Simulation summary

α-quartz SiO₂(0001) slab with geminal silanols at 9.7 per nm², band of the torsion of OH bonded to Si (one mode per cell) at the reacting site after the step O-H* + SiMe3(NMe2) → O-SiMe3* + HNMe2, 1.4 nm² per periodic cell
functional: GGA-PBEsol
remark: not checked against measurements; the product may have lower forms; less sure, as it couples to atoms that were held
surface-normal component of the infrared intensity per cell: 6.1 km/mol